Simulation summary

| Crystal | Case | Theory | Remark | Result |
|---|---|---|---|---|
| NH₃-aided breaking of the Si-Si bond by H2O under aqueous conditions in silicon modeled as the cluster Si(OH)₃-SiH₃ | 3 additional explicit water molecules, 1 M etchant, associative mechanism | r²SCAN-D4/SMD//B3LYP-D4 | this method missed its lab check; the change with temperature is unreliable | log10 of the Eyring rate per bond in s⁻¹ (80 °C, 1 mol/L of etchant) 3.4 |
| the gas-phase dissociative electron attachment e⁻ + TeCl(NCO) → TeCl + NCO⁻ | - | B2GP-PLYP-D3(BJ)//ωB97X-D3(BJ) | not checked against measurements | thermochemical threshold energy at 0 K -1.02 eV |
| O vacancy near the amorphous HfO₂/amorphous InGaZn₄O₇ interface | site with 1 In and 3 Zn neighbors in amorphous InGaZn₄O₇, 5.5 Å away from interface 1 | HSE06 | one site in one model; one charge is only metastable; the glass itself may hold the carrier; a nearby site is lower; a lower state of another sort isn't counted; not converged with the cell's size; a lower structure may be missing; this method missed its lab check; includes rebonding | vertical level above valence band of amorphous InGaZn4O7 (charge +1 to +2) 1.74 eV; relaxation energy after the vertical transition (charge +1 to +2) 1.02 eV; mass-weighted displacement ΔQ between the charge states (+2/+1) 5.6 amu^½ Å |
| CH2NC adsorbed on Ru(0001) | - | RPBE//rev-vdW-DF2 | the same calculation in rev-vdW-DF2 missed its lab check | formation energy (against CH4(g), NH3(g) and H2(g)) 3.49 eV |